[optB88-vdW//rev-vdW-DF2] NiCl₂ adsorbed on Si-terminated NiSi₂(111) precovered with 6.1 I per nm², 1.15 nm² cell (remark: the same calculation in rev-vdW-DF2 missed its lab check on clean surfaces; a bond is so stretched that an adsorbate may be little more than its pieces): adsorption energy ΔE_ads (exothermic negative) = -2.93 eV
[harmonic transition-state theory on rev-vdW-DF2] reaction TiCpCl3* → Ti(cyclo[CCHCHCHCH])Cl3* + H* on Al-terminated γ-TiAl(110) precovered with 5.8 C2H5 per nm², 1.37 nm² cell (remark: this method missed its lab check on clean surfaces' barriers; the surface itself rearranges; may include a further rebuilding of the surface; may be too fast, as any rise to the separated fragments isn't counted): 200 °C forward rate constant, log10(k/s⁻¹) = -15.8, 300 °C forward rate constant, log10(k/s⁻¹) = -10.9, 400 °C forward rate constant, log10(k/s⁻¹) = -7.5, log₁₀ of the reaction probability per gas-surface collision at 300 °C, without blocking by the layer = -23.5
[RPBE//rev-vdW-DF2] N adlayer on the mixed Al/Ru-terminated RuAl(110) surface, 1.01 nm² cell (remark: not checked against measurements; lies above a mixture of thinner and denser layers in rev-vdW-DF2): average formation energy per adsorbate at a coverage of 8.9 nm⁻², relative to gas-phase N₂ = 0.18 eV, average formation energy per adsorbate at a coverage of 9.9 nm⁻², relative to gas-phase N₂ = 0.39 eV
[RPBE on rescaled r²SCAN geometries] one sulfur atom introduced into the amorphous Ti₃₇Al₂₇C₃₆ structure, in one cell, at the most stable site, with nearby atoms Al 2.32, Ti 2.34, Ti 2.40, Ti 2.52, Ti 2.59 Å away, without zero-point energy (remark: not checked against measurements; a site's energy may be too low, if the glass itself settled; a cell of the glass isn't fully settled; a most stable site has a host atom moved to another place, and a lower one may have been missed; a learned potential made the glass): absorption energy per atom at the most stable site relative to triplet-state S₂ gas = -2.25 eV
[r²SCAN on HSE06 geometries] orthorhombic hafnium oxide (HfO₂) (space group Pca2₁, orthorhombic), hafnium-site tungsten, charge -3, spin 1/2, about C1 symmetry, nucleus: W with 5 O at 2.03 to 2.32 Å and 1 Hf at 2.92 Å, part of the defect and with the most spin (remark: transition-metal guests' couplings missed their lab check; the electron may be partly the host's own; the orbital term is left out, and may be large; the isotropic part lacks core polarization; in a test radical the isotropic part was over 25% off the all-electron value): b(¹⁸³W) (hyperfine tensor with A∥ = a + 2b) = -20.4 MHz
[ωB97M-V/SMD//B3LYP-D4] HF-mediated Al–O bond scission in the Al₂O₃ model cluster AlCl₂(H₂O)-OAl(OH)₂(H₂O) in water, 3 further explicit waters, etchant at 1 mol/L, a path on which the metal first binds the new group (remark: this method missed its lab check; includes the metal's uptake of water; the metal may hold too few waters; forms with a further bridge, which can be much lower, were left out): Gibbs free energy of the reactant complex relative to the separated reactants at 25 °C = -41.1 kJ/mol, free energy of the Al–F bond-forming transition state TS1 relative to the isolated reactants at 25 °C = -3.2 kJ/mol, ΔG of the intermediate vs. separated reactants (bond intact, new ligand other than H2O on the metal, 25 °C) = -58.5 kJ/mol, Gibbs free energy change ΔG on going from the separated reactants to the second TS (Al–O scission) at 25 °C = -22.4 kJ/mol, ΔG of the product complex vs. separated reactants (25 °C) = -47.4 kJ/mol
[r²SCAN on r²SCAN+rVV10 geometries] β-Si3N4(0001) with 6.0 NH2 and 6.0 NH per nm², N atom (in a molecule with no bond to the surface; bonded to 2 C and Mo; accepting an H bond from N; one of 2 alike) of intact adsorbed Mo(NtBu)2(NMe2)2, coverage 0.67 per nm²: Bader charge on N in the ground state = -1.22 e, Bader charge on N in the core-hole state, including the charge of the hole = -1.17 e, adsorbate Bader electron gain in the core-hole state (overstates charge transfer) = 0.06
[PBEsol with spin–orbit coupling + Landauer transport] the (30-34)[1-210] symmetric tilt grain boundary in hcp Hf (remark: the same calculation in r2SCAN missed its lab check): RA = 2.83 fΩ m², electron reflection coefficient R (mean) = 60.3 %, G/A (Landauer) = 0.2127 ×10¹⁵ S/m²
[DFT-PBEsol] intergranular diffusion of nitrogen along the Σ5(210)[001] symmetrical tilt boundary of bcc molybdenum (remark: the same calculation in r2SCAN missed its lab check; may depend on the cell's width): E_a along [001], with any defect formation energy included = 0.98 eV, minimum activation energy over directions, referenced to bulk diffusion = 0.19 eV, activation enthalpy of s·δ·D_gb relative to volume diffusion, lowest-energy direction = -2.03 eV
[r²SCAN+rVV10] single W adatom on Al(111) with 0.25 ML Ta substituted into the top layer (remark: the adatom is metastable, as it's lower once it enters or rearranges the surface; the added element's arrangement is assumed): energy change for site exchange with a surface atom = -2.748 eV
[LAK on r²SCAN geometries] non-crystalline Ga-Zn oxide of metal composition Ga:Zn = 1:2, O atom (bonded to 1 Ga and 3 Zn; 2.85 Å from the defect) at interstitial H (charge +1; as a hydroxyl; nearest metals Ga at 2.2 Å, Ga at 2.4 Å, Zn at 2.5 Å, Zn at 2.7 Å and Zn at 2.9 Å) (remark: such values missed their lab check; a learned potential made the glass; the sign means little, as η is near 1): C_Q(¹⁷O) = 1.70 MHz
[DFT-r2SCAN] cubic rhodium aluminide (RhAl) (space group Pm3̄m, cubic), vanadium diffusion via vacancies, on Al's site, paired with a vacancy of Al (remark: this method missed its lab check): extrinsic diffusion activation energy (fixed vacancy concentration) = 2.81 eV
[r²SCAN+rVV10] ScF3(100) at its fivefold site, ligand transfer F* + AlCl2(CH3) → Cl* + AlFCl(CH3), which hands Cl to a top Sc atom (originally bonded to 5 F), 1.62 nm² cell: bond length of the newly formed Cl–Sc bond in the product state = 2.66 Å
[PBEsol (partly with r²SCAN force constants) + T-matrix and Boltzmann transport] zinc-blende ZnSe (space group F-43m), F on Se's site, charge +1, F relaxed off the site, no free-carrier scattering, 1e20 defects/cm³ (remark: the same calculation in r2SCAN missed its lab check on dopants that give free carriers; rough, as a distortion around the defect is nearly unstable): mean rate of pure mass-difference scattering of phonons by defects at 0.5 THz = 0.016 ns⁻¹, mean rate of pure mass-difference scattering of phonons by defects at 1 THz = 0.28 ns⁻¹, mean rate of pure mass-difference scattering of phonons by defects at 1.5 THz = 1.9 ns⁻¹, mean rate of pure mass-difference scattering of phonons by defects at 2 THz = 9.6 ns⁻¹, mean rate of pure mass-difference scattering of phonons by defects at 3 THz = 21 ns⁻¹
[DD-PBE0 on r²SCAN geometries] an extra Ir atom in amorphous TiSi2O6, charge +1, mean over cells (remark: not checked against measurements; a learned potential made the glass; a lower path may be missing): overall barrier to travel 10 Å from the most stable position = 2.31 eV
[r²SCAN with semicore states] non-crystalline In-Ga oxide of metal composition In:Ga = 2:1, In atom (bonded to 6 O at 2.08 to 2.36 Å) (the lower in coupling of 2 such), defect-free, quenched sample 4 (remark: such values missed their lab check, which had only other elements; a learned potential made the glass): quadrupole coupling constant C_Q of ¹¹⁵In = -172 MHz
[DFT-r2SCAN] interstitial H near the interface of Si2N2O on Si(001), 5.6 Å into the Si from interface 1, bonded to 2 Si at charge +1, bonded to 1 Si at charge -1, Fermi level at the VBM of Si, against H2 molecules (remark: one site in one model; its depth differs with its charge; not checked against measurements): E^f (q = -1) = 2.15 eV
[RPBE//rev-vdW-DF2] Si₂Cl₆* → SiCl₂SiCl₃* + Cl* step on Si-terminated t-MoSi₂(112) at a N(CH₃)₂ precoverage of 3.2 nm⁻², 1.24 nm² cell (remark: the barrier may be too low, as DFT didn't follow the whole path; the reactant is unbound in this method, so this means little): activation energy from the adsorbed reactant = 1.02 eV
[LAK on r²SCAN geometries] bulk CdTe (F-43m) in which 3.12% of the tellurium sites are occupied by bromine (impurity density 4.5×10²⁰ cm⁻³), periodic array of neutral dopants, at the undoped r2SCAN+rVV10 lattice, no spin-orbit coupling (remark: the same calculation in HSE06 missed its lab check; the sampled k-points may miss some valleys): absorption-edge blueshift for the pristine host with as many added electrons and a uniform compensating background = 1.075 eV, m*_opt (undoped host + jellium, same electron concentration) = 0.356 m_e, bare free-carrier plasmon energy of the impurity-free host with the same number of added electrons in jellium = 1.32 eV
[transition-state theory on RPBE] single Hf adatom at a close-packed step of fcc Co(100) (remark: the same calculation in r2SCAN+rVV10 missed its lab check on barriers; the adatom is metastable, as it's lower once it enters or rearranges the surface): Γ_edge per path for hops along the step foot at 25 °C = 4.8e+08 s⁻¹, Γ_edge per path for hops along the step foot at 100 °C = 2.3e+09 s⁻¹, Γ_edge per path for hops along the step foot at 250 °C = 1.4e+10 s⁻¹, Γ_edge per path for hops along the step foot at 400 °C = 3.8e+10 s⁻¹
[HISS] HZO (HfZrO₄) (space group Pc, monoclinic), carbon–hydrogen complex (C_O–Hᵢ), on the O site with 2 Hf + 1 Zr neighbours at a mean 2.11 Å, net spin 1 μB at charge +2 and 0 μB at charge +1, in a metastable form at charge +1 (remark: it has rearranged away from the named sites; one charge is never the lowest (negative U)): mass-weighted structural difference ΔQ = (Σ m_i ΔR_i²)^½ between charge states +2 and +1 = 2.12 amu^½ Å, largest single-atom relaxation between charge states +2 and +1 = 0.22 Å
[r²SCAN+rVV10] beryllium-doped Hf₀.₅Zr₀.₅O₂ in the polar Pca2_1 phase, Be on 3.12% of cation sites with compensating V_O on 1.56% of O sites, clamped to the polar phase's (001) plane at +2% biaxial strain, in its own lowest orientation, one quasi-random Zr16Hf15BeO63 cell (remark: not checked against measurements): smallest of the three pseudocubic lattice parameters = 4.985 Å, intermediate edge length of the pseudocubic cell = 5.139 Å, length of the longest pseudocubic cell edge = 5.349 Å
[RPBE] a single W adatom on Cu(111) with Mg in a quarter of its top layer (remark: the same calculation in r2SCAN+rVV10 missed its lab check on metal adatoms; functionals disagree on its spin; the added element's arrangement is assumed): E_b of the adatom relative to the free atom (negative = bound) = -3.186 eV
[harmonic transition-state theory on r²SCAN+rVV10//rev-vdW-DF2] the reaction Ir(hfac)(CO)2* → Ir(hfac)(CO)* + CO* on Ir(111) precovered with 7.4 Si per nm², 1.61 nm² cell, hfac: hexafluoroacetylacetonate (remark: the same calculation in rev-vdW-DF2 missed its lab check on clean surfaces' barriers; the barrier may be too high, as the path starts above the reactants' lowest state; may be too fast, as any rise to the separated fragments isn't counted): log10 of the reactive sticking coefficient at 300 °C = 0.0
[PBE0-D3(BJ)/SMD//B3LYP-D4] the aqueous cleavage of the Si-H bond of SiH2(NH2)-H (a cluster model of hydrogen-rich nitride or polysilazane) by OH⁻, 3 further explicit waters, etchant at 1 mol/L, an alternative to the lowest path found, associative path (remark: this method missed its lab check): maximum Gibbs energy rise from the reactants or any minimum to a later transition state at 25 °C = 56.7 kJ/mol
[B3LYP-D4/C-PCM] aqueous-phase H₂O₂ oxidation of the SiF₃-SiH₂SiH₃ cluster model of Si at its Si-Si bond, 3 further explicit waters, etchant at 1 mol/L, multistep oxidation (remark: this method missed its lab check): increase in Gibbs energy at 25 °C across the pair of points setting the barrier in ωB97M-V = 43.2 kJ/mol
[r²SCAN+rVV10] CHF₃/MgO(100) adsorption system with a bare substrate, coverage 0.71 per nm², intact: shortest F-Mg bond length between adsorbate and surface = 2.50 Å, largest Δd(C-F) on adsorption = 0.013 Å, largest Δd(C-H) on adsorption = -0.003 Å
[DD-r²SCAN] zinc-blende GaAs (space group F-43m), Ir on Ga's site, in its lowest form at each charge (remark: the spin is unsure): one third of the trace of the isotropic elastic dipole tensor, Tr(P)/3, in the -1 charge state with the Fermi energy at the valence-band edge (positive if the defect expands the lattice) = -0.3 eV
[rev-vdW-DF2//r²SCAN+rVV10] bare Ta(110) surface, reaction F* + BF2* → BF3 (ligand's removal by a reducing agent's fragment; following BF3 → BF2* + F*; the grafted B is bonded to three Ta of the surface), 1.23 nm² cell (remark: not checked against measurements; a higher saddle may lie on the way): overall kinetic barrier for reaction and desorption (largest cumulative climb between any state and a later one) = 1.31 eV
[r²SCAN+rVV10] cluster of 6 Re atoms on the clean rutile TiO₂(110) surface, lowest form found, unreacted with the surface (remark: this method missed its lab check; depends on the slab's thickness): energy per atom relative to the bulk metal = 2.65 eV, per-atom atomisation energy of the adsorbed cluster into gas-phase atoms, leaving the clean slab = 5.31 eV, energy cost of dividing into two surface-bound clusters with 3 and 3 atoms = 3.65 eV
[DFT-HSE06] cubic Y2O3 (space group Ia-3), F on O's site next to N on O's site, charge +1, spin 1/2, about C1 symmetry, nucleus: N with 4 Y at 2.31 to 2.48 Å, part of the defect and with the most spin: local p-channel spin population (PAW-sphere projection) = 0.516 electrons
[RPBE] diffusion of the pair of substitutional S and a vacancy on Ni sites along the Σ5 (210)[001] symmetric tilt grain boundary in CsCl-type NiAl (remark: not checked against measurements): energy of the defect at the boundary minus that of the same defect in bulk NiAl = -1.50 eV